First-principles data

crystal & symmetry & method & remark & average electron effective mass [m_e] \\
\hline
PbSnSi2O8 & #12 & DFT-r2SCAN & - & 0.27 \\
RbAcSeTe & R3m & BEEF-vdW & - & 0.58 \\
Al3Ga4InN8 & #160 & DFT-PBEsol & - & 0.21 \\
MgCaSrAsSb & #36 & MS1 & - & 0.32 \\
CuLiAuPSe4 & #82 & mTASK & doubtful & 0.20 \\
As4O2S2TeSe & #8 & rVV10 & - & 0.35 \\
HgSrKAs & #216 & WC & - & 0.18 \\
AlPSiS & P3m1 & TASK & - & 0.55 \\
CdCa3O4 & #47 & DFT-PBEsol & - & 0.34 \\
BAl2P2As & #119 & mTASK & doubtful & 0.34 \\
Zn2BeHgS4 & #160 & DFT-r2SCAN & - & 0.20 \\
Al2Sr2Si2P5N & #1 & DFT-r2SCAN & - & 0.54 \\
Au2GeS3 & #36 & DFT-r2SCAN & - & 0.51 \\
Al3InBN5 & #160 & DFT-r2SCAN & - & 0.36 \\
Li2RbSb & #225 & DFT-PBEsol & - & 0.43 \\
Nb2Mg3O8 & #166 & TASK & doubtful & 2.81 \\
Ge3S5Se & #8 & r2SCAN+D3(BJ) & doubtful & 0.35 \\
Mg3BN3 & #176 & DFT-PBEsol & - & 0.31 \\
Au3FrS2 & #164 & r2SCAN+SOC & - & 0.36 \\
Cu2CaSiO4 & #121 & HSEsol & - & 0.40 \\
IrCuS2 & #11 & r2SCAN+rVV10 & doubtful & 0.37 \\
Zn3CdCaSe5 & #44 & DFT-PBEsol & - & 0.12 \\
AuIn3O6 & #2 & DFT-r2SCAN & - & 0.23 \\
GeSiS4 & #82 & TASK & - & 0.97 \\